First-principles data

Calculations on Zr5Sn3O (P63/mcm) with r²SCAN+rVV10 yield a shear modulus of elasticity of 71 GPa and an elastic modulus of 181 GPa.
With r²SCAN+rVV10, we obtain for AsErOZn (P4/nmm) a shear modulus of elasticity of 44 GPa and an elastic modulus of 114 GPa.